amorphous indium gallium zinc oxide with an atomic ratio of In:Ga:Zn = 2:3:1, O atom (bonded to 2 In and 1 Ga; 2.93 Å from the defect) at an O vacancy with one H 3.0 Å away (charge -1; as H on metal; the missing O was bonded to 2 Ga and 1 Zn; the metals nearest to the vacant site are Zn at 1.8 Å, In at 2.0 Å, In at 2.5 Å, Ga at 3.3 Å and Ga at 3.5 Å)
functional: r2SCAN
remark: not checked against measurements; a learned potential made the glass; metals trap two of the electrons, and in HSE06 such forms are almost never as stable as charge +1; includes a lasting rearrangement of the glass; without the cell's charged background, about 0.2 eV higher per unit of positive charge; with the core hole its sign may differ
initial-state O 1s binding-energy shift (relative to its element's mean in the defect-free film): -0.06 eV
initial-state O 1s binding-energy shift (relative to the same atom without the defect): 0.15 eV